Calculated properties

[LDA] ZnCdTe2 [R3m]: effective mass of electrons = 0.07 m_e
[LDA] fcc Ar, at 4 GPa: effective mass of electrons = 0.45 m_e; vs observed: Ar (solid, Fm-3m) at ambient pressure: electron mass 0.5 m_e (from Wannier series of Xe impurity, impurity exciton spectra)
[LDA] HfSrBaS4 [Cmmm] (remark: doubtful): effective mass of electrons = 0.24 m_e
[r2SCAN] scheelite WSrO4 [I4_1/a], +3% uniaxial strain along [110], other dimensions held: effective mass of electrons = 2.86 m_e
[r2SCAN] Ti2ZrPb3O9 [Pm], +2.4% uniaxial strain along [001] (remark: doubtful): effective mass of electrons = 1.70 m_e
[WC] GaInSSe, sheet: effective mass of electrons = 0.30 m_e
[HSE06] NbHf2ScO8 [I-4m2], on the lattice of AlHf2NbO8: effective mass of electrons = 1.10 m_e
[r2SCAN] scheelite-type WBaO4 (remark: doubtful): effective mass of electrons = 1.72 m_e
[LDA] Pb4ZnSeTe4 [R3m] (remark: doubtful: the gap is so narrow that the bands may be inverted): effective mass of electrons = 0.13 m_e
[PBEsol] MgCN2 [R-3m], -3% uniaxial strain along [0001]: effective mass of electrons = 0.97 m_e
[r2SCAN+rVV10] PbBiAsO5 [P-1]: effective mass of electrons = 0.65 m_e
[HSE06+D3] SiCl4 [I-43m]: effective mass of electrons = 0.63 m_e
[r2SCAN] CsIH6 [R-3m]: effective mass of electrons = 0.40 m_e
[PBEsol] CoCs2SeSF [Cm], +2% uniaxial strain along [11-20] (remark: doubtful): effective mass of electrons = 0.80 m_e
[r2SCAN] CsOsF6 [R-3m], +1% uniaxial strain along [1-100], other dimensions held (remark: doubtful): effective mass of electrons = 5.57 m_e
[PBEsol] Cu2ZnSiSSe3 [P1]: effective mass of electrons = 0.12 m_e
[rVV10] C4H6N4O3S2 [P-1], at 2 GPa (remark: doubtful: the cell isn't fully relaxed): effective mass of electrons = 2.47 m_e
[revTPSS] MgGaInO4 [R3m], +0.8% biaxial strain in the (0001) plane: effective mass of electrons = 0.23 m_e
[PBEsol+D3(BJ)] LaBaO6I [P312]: effective mass of electrons = 0.62 m_e
[r2SCAN] NbTaO5 [Pm], +2.4% biaxial strain in the (001) plane (remark: doubtful): effective mass of electrons = 0.48 m_e
[HSE06] AuLa2LiO2Se2 [P-4m2]: effective mass of electrons = 0.28 m_e
[r2SCAN+rVV10+SOC] Ir2Sn2SeS [Pc]: effective mass of electrons = 1.72 m_e
[PBEsol] Ba3SrNb2O9 [P-3m1] (remark: doubtful: the result may have an error that comes from the set-up or the analysis): effective mass of electrons = 0.76 m_e
[rev-vdW-DF2] LaTaO4 [Pbca], +2.4% biaxial strain in the (001) plane: effective mass of electrons = 0.73 m_e